Calculated properties

- gas-phase ligand exchange Ru(acac)2(CO)2 + AlCl3 → Ru(acac)Cl(CO)2 + Al(acac)Cl2, acac: acetylacetonate: PW6B95-D3(BJ)//ωB97X-D3(BJ) (ωB97X-V for some structures) (remark: not checked against measurements) ΔHTS (298 K, singlet, step 1 of 2, vs. separated reactants) -103.8 kJ/mol
- gas-phase oxygen transfer Rh(MeCp) + N2O → RhO(MeCp) + N2: r2SCAN-D4//ωB97X-D3(BJ) (remark: the same calculation in ωB97M-V missed its lab check on activation energies; spin-contaminated; part of the path wasn't followed, so the barrier may be higher; a far lower saddle may exist) enthalpy barrier at 298 K for the singlet channel relative to the free reactants -38.1 kJ/mol
- the gas-phase ligand exchange TiF4 + Ga(CH3)3 → Ti(CH3)F3 + Ga(CH3)2F: PW6B95-D3(BJ)//ωB97X-D3(BJ) (remark: not checked against measurements; DFT didn't confirm the whole path) ΔHTS (298 K, singlet, step 1 of 2, vs. separated reactants) -1.4 kJ/mol
- gas-phase ligand exchange MoCp2Cl2 + AlH3 → MoHCpCl2 + AlH2Cp: ωB97M-V//ωB97X-D3(BJ) (remark: not checked against measurements; a lower saddle may exist) enthalpy of the transition state at 298 K relative to the separated reactants for step 1 of 2 on the triplet pathway 18.7 kJ/mol
- oxidative addition reaction [Ir(acac)] + CH₄ → [IrH(acac)(CH₃)] in the gas phase, acac: acetylacetonate: CCSD(T)//ωB97X-D3(BJ) (remark: the same calculation in ωB97M-V missed its lab check on activation energies; its basis overbinds saddles with such heavy atoms, so the barrier is probably too low) ΔHTS (298 K, singlet, step 2 of 2, vs. separated reactants) -86.5 kJ/mol
- the gas-phase protolysis MoCp2Cl2 + N2H4 → Mo(NH2NH)CpCl2 + CpH: r2SCAN-D4//ωB97X-D3(BJ) (remark: the same calculation in ωB97M-V missed its lab check on activation energies; a far lower saddle may exist) enthalpy of the transition state at 298 K relative to the separated reactants for step 2 of 2 on the triplet pathway 32.2 kJ/mol
- gas-phase ligand exchange Ti(CH3)2Cp2 + AlH3 → TiH(CH3)2Cp + AlH2Cp: r2SCAN-D4//ωB97X-D3(BJ) (remark: not checked against measurements) ΔHTS (298 K, singlet, step 2 of 2, vs. separated reactants) 5.1 kJ/mol
- gas-phase reaction RuCp2 + Si(OH)(OSiH3)3 → RuCp(OH) + Si(OSiH3)3(cyclo[CHCHCHCHCH]), second reactant: a molecular model of a lone silanol; surface modeled: silica: ωB97M-V//ωB97X-D3(BJ) (remark: not checked against measurements; another of the model's groups binds in the highest saddle, which may lie too low) ΔHTS (298 K, singlet, step 1 of 2, vs. separated reactants) 217.3 kJ/mol
- metathesis reaction WHF₅ + BH₃ → WH₂F₄ + BH₂F in the gas phase: r2SCAN-D4//ωB97X-D3(BJ) (ωB97X-V for some structures) (remark: not checked against measurements) ΔHTS (298 K, singlet, step 2 of 2, vs. separated reactants) -52.3 kJ/mol
- gas-phase reaction MoH2Cp2 + Si(OCH3)(OSiH3)3 → MoH(OSi(OSiH3)3)Cp2 + CH4, second reactant: a molecular model of a methoxy group; surface modeled: silica: PBE0-D3(BJ)//ωB97X-D3(BJ) (remark: not checked against measurements) ΔHTS (298 K, singlet, step 1 of 2, vs. separated reactants) 260.8 kJ/mol
- gas-phase oxygen transfer Ru(cymene) + N2O → RuO(cymene) + N2, cymene: p-cymene: PBE0-D3(BJ)//ωB97X-D3(BJ) (ωB97X-V for some structures) (remark: the same calculation in ωB97M-V missed its lab check on activation energies; a far lower saddle may exist) enthalpy of the transition state at 298 K relative to the separated reactants for step 2 of 2 on the triplet pathway -72.3 kJ/mol
- gas-phase oxygen atom transfer reaction Ir(CH₂CHCH₂)(CO)₂ + N₂O → IrO(CH₂CHCH₂)(CO)₂ + N₂: PBE0-D3(BJ)//ωB97X-D3(BJ) (remark: the same calculation in ωB97M-V missed its lab check on activation energies; a far lower saddle may exist) ΔHTS (298 K, singlet, step 2 of 2, vs. separated reactants) 194.5 kJ/mol
- the gas-phase protolysis RuCl2(CO)3 + N2H4 → Ru(NH2NH)Cl(CO)3 + HCl: PBE0-D3(BJ)//ωB97X-D3(BJ) (remark: the same calculation in ωB97M-V missed its lab check on activation energies) ΔHTS (298 K, singlet, step 2 of 2, vs. separated reactants) -46.5 kJ/mol